Computed values

## 4H-SiC, C self-interstitial neighboring the C self-interstitial, 4H polytype, charge 0, Cs symmetry, local vibrational mode: the 7th highest of 7, mostly of atoms other than the defect's C and C, in a phonon gap
r2SCAN results
squared amplitude of the mode's normalized mass-weighted eigenvector on one C atom 1.44 Å from the defect's C: 0.29
kinetic energy fraction of the mode localized on a C atom near the defect: 0.14
fraction of the mode's kinetic energy on a Si atom 1.75 Å from the defect's C atom: 0.11
fraction of the mode's kinetic energy on a Si atom 1.71 Å from the defect's C atom: 0.06
squared amplitude of the mode's normalized mass-weighted eigenvector on one C atom 1.42 Å from the defect's C: 0.06
fraction of the mode's kinetic energy on one of the two C atoms of the defect: 0.04

## baddeleyite-type HfO2, Ta dopant on a Hf site neighboring a Si dopant on a Hf site, charge +1, C1 symmetry, local vibrational mode: the 2nd highest of 2, mainly a stretch of O-Si
r2SCAN results
remark: may lie within the host's longitudinal optical band
normalized kinetic energy distribution (KED) weight in the mode for a neighboring O atom 1.66 Å away from the defect's Si: 0.59
proportion of the vibrational mode's kinetic energy localised on the silicon of the defect: 0.24
normalized kinetic energy distribution (KED) weight in the mode for a neighboring O atom 1.72 Å away from the defect's Si: 0.04

## alpha-quartz SiO2, interstitial H neighboring a C dopant on a Si site, charge +1, C1 symmetry, local vibrational mode: the highest of 6, mainly a stretch of O-H
r2SCAN results
proportion of the vibrational mode's kinetic energy localised on the hydrogen of the defect: 0.94
normalized kinetic energy distribution (KED) weight in the mode for a neighboring O atom 0.97 Å away from the defect's H: 0.06
angle of the mode eigenvector to the crystallographic c axis at the defect's hydrogen atom: 76 deg

## diamond cubic Si, substitutional N impurity neighboring a substitutional As impurity, charge 0, C3v symmetry, local vibrational mode: the only one, 2-fold degenerate
r2SCAN results
proportion of the vibrational mode's kinetic energy localised on the nitrogen of the defect: 0.79
fraction of the mode's kinetic energy on a Si atom 1.83 Å from the defect's N atom (largest fraction among 3 such atoms): 0.07
2nd highest kinetic energy distribution (KED) fraction among the 3 silicon atoms 1.83 Å from the defect's nitrogen: 0.07
fraction of the mode's kinetic energy on a Si atom 1.83 Å from the defect's N atom (3rd largest fraction among 3 such atoms): 0.07

## alpha-GaN, interstitial H neighboring an In dopant on a Ga site, charge +1, Cs symmetry, local vibrational mode: the 4th highest of 6, mostly of atoms other than the defect's H, in a phonon gap
r2SCAN results
normalized kinetic energy distribution (KED) weight in the mode for a neighboring N atom 1.03 Å away from the defect's H: 0.76

## β-Si3N4, C dopant on a N site neighboring a B dopant on a Si site, charge +1, C1 symmetry, local vibrational mode: the 3rd highest of 3, in a phonon gap
r2SCAN results
proportion of the vibrational mode's kinetic energy localised on the carbon of the defect: 0.57
normalized kinetic energy distribution (KED) weight in the mode for a neighboring N atom 1.56 Å away from the defect's C: 0.20
fraction of the mode's kinetic energy on a Si atom 1.89 Å from the defect's C atom: 0.05
fraction of the mode's kinetic energy on a Si atom 1.88 Å from the defect's C atom: 0.03
angle of the mode eigenvector to the crystallographic c axis at the defect's carbon atom: 25 deg